According to GGA-PBEsol, TaNi7 [Fm-3m] (+3% uniaxial strain along [110]) has a V/N of 11.3 A^3/atom.